Computed values

Compound & Space group & Case & Theory & Remark & Result \\
\hline
ZnSc2Mg(110) surface & P4mm & 8.9 Å film & HSE06 & - & work function 3.2 eV \\
Ti5Se4(101) surface & I4/m & 9.7 Å film & r²SCAN+D3(BJ)-ATM & - & electronic DOS in a window of about ±0.2 eV centered on the Fermi energy 0.868 states/eV per atom \\
Ti2TaIr & P4/mmm & - & v2-sregTM & - & electronic DOS in a window of about ±0.2 eV centered on the Fermi energy 0.850 states/eV per atom; Fermi velocity averaged over the Fermi surface 3.656 10⁵ m/s \\
NiAgO2(001) surface & C2/c & 5.0 Å film & PBEsol & - & surface energy per unit area 0.6 J/m2 \\
BiLa6Se5(010) surface & C2/m & 19.5 Å film & PBEsol & - & work function 2.4 eV \\
B4P3As(11-20) surface & P3m1 & 4.8 Å film & r2SCAN & - & computed minimum direct energy gap 0.697 eV \\
VNb5(110) surface & C2/m & 12.2 Å film & LDA & doubtful: it includes the strain energy of another functional's geometry & surface energy per unit area 2.8 J/m2 \\
ScYK2Te8 & P422 & - & PBEsol & - & bulk modulus 31 GPa \\
SnInSb(11-20) surface & R3m & 8.5 Å film & r2SCAN & - & computed bandgap 0.0 eV \\
InAgZr2(110) surface & P4/mmm & 6.6 Å film & HISS & doubtful: it includes the strain energy of another functional's geometry & surface energy per unit area 1.5 J/m2 \\
Ga2MgSiN4 & I-42m & Cd replacing Ga (CdGa), 1 in 10 & PBEsol & - & energy of substitution 3.7 eV \\
Al2ZnCu3(001) surface & Imma & 12.5 Å film & PBEsol & - & surface energy per unit area 1.2 J/m2 \\
Sc4Ru3Pd & P4/mmm & Cu substituting for Pd, 1 in 4 & r2SCAN & - & lattice parameter a 4.535 Å; unit-cell edge length c 6.425 Å; average distance from the dopant site to its 8 nearest neighbors 2.797 Å; ΔV_atom/V_atom -0.236 % \\
Ge5Si(100) surface & P2_1/m & 13.8 Å film, hydrogen-capped & PBEsol & - & computed bandgap 0.7 eV \\
Hg2MgSe3(100) surface & Imm2 & 10.8 Å film & r2SCAN & - & IP 5.8 eV \\
NiCo2W & - & slab model of the (100) surface, about 9 Å thick ({110} on the underlying tetragonal axes), with Ir for the outermost Co & LDA & - & computed bandgap 0.0 eV \\
D019 Ir3W(10-11) surface & - & 6.4 Å film & PBEsol & doubtful & electronic DOS in a window of about ±0.2 eV centered on the Fermi energy 0.918 states/eV per atom \\
orthorhombic ReMoS2Te2 & Imm2, #44 & neutral antisite S on the Re sublattice, 24-atom cell, chemical potentials of the pure elements & LAK & doubtful: it includes the strain energy of another functional's geometry & formation enthalpy 3.3 eV \\
Cs3ClBr2 & P-3m1 & neutral Cs vacancy (next to 3 Br and 3 Cl), 24-atom cell & HSE06 & doubtful: the k-mesh, or the interpolation on it, may be too coarse & computed largest spacing between adjacent energy levels near the Fermi level 5.502 eV \\
Mg2SiO4 & I-42d & N replacing O (NO), 1 in 24 & AM05 & - & net spin magnetisation per cell 0.999 μB; largest atomic spin magnetic moment 0.530 μB \\
Hf5TiN6 & P-6m2 & Bi substituting for Hf (site 3 of 3), 1 in 20 & r2SCAN & - & electronic DOS in a window of about ±0.4 eV centered on the Fermi energy 0.251 states/eV per atom \\
Ni3PtFe3Mn & Cm & - & HISS & not the ground state & magnetic moment 2.1 μB/atom \\
Nb4B7C & P-6m2 & - & HSE06 & - & computed bandgap 0.0 eV \\
AgLuTe2(101) surface & P-42_1m & 7.7 Å film & AM05 & - & computed bandgap 1.4 eV \\
K2NiF4-type Ca2SiO4 & I4/mmm & W substituting for Ca, 1 in 10 & PBEsol & - & net spin magnetisation per cell 2 μB; largest atomic spin magnetic moment 1.073 μB \\
Ag20Pd15Cu & Cm & - & HISS & - & electronic DOS in a window of about ±0.4 eV centered on the Fermi energy 0.203 states/eV per atom \\
thortveitite-type Sc2Ge2O7 & C2/m & Si replacing Ge (SiGe), 1 in 6 & HSE06 & - & lattice parameter a 6.525 Å; cell parameter along the b axis 8.686 Å; unit-cell edge length c 4.884 Å; average distance from the dopant site to its 4 nearest neighbors 1.636 Å; ΔV_atom/V_atom -1.426 % \\
CoAs2O6(10-11) surface & P-31m & 6.1 Å film & PBEsol & not the ground state & EA 5.7 eV \\
SnMn3Ge2 & P6/mmm & Al replacing Sn (AlSn), 1 in 6 & vdW-DF2 & - & electronic DOS in a window of about ±0.4 eV centered on the Fermi energy 0.721 states/eV per atom; spin polarization P close to the Fermi level -0.30 %; net spin magnetisation per cell 34.29 μB; largest atomic spin magnetic moment 2.137 μB \\
Ti4Co3Pd & R-3m & - & MACE-MPA-0 (machine-learned potential) & without LO-TO splitting & highest optical phonon frequency at Γ 256 cm⁻¹ \\
MgHf2In3 & Cmmm & Al substituting for Mg, 1 in 6 & PBEsol & - & energy of substitution 0.1 eV \\
AgTi3S6 & P-31c & P replacing S (PS), 1 in 24 & r2SCAN & - & lattice parameter a 5.962 Å; unit-cell edge length c 12.75 Å; average distance from the dopant site to its 4 nearest neighbors 2.438 Å; ΔV_atom/V_atom 0.123 % \\